{"formula": "otherwise H-covered Si(110)", "case": "band of the bend of SiH bonded to three Si (4 modes per cell) at the reacting site before the step SiH2Cl2(g) → SiH2Cl* + Cl* (at two bonded surface atoms (bare Ge and bare Ge)), 1.3 nm² cell", "xc": "r²SCAN+rVV10", "remark": "not checked against measurements; this method's intensities are noisy on Si and Ge, and weak ones by twofold or more", "IR band intensity per simulation cell (electric field along the surface normal) [km/mol]": 1.7}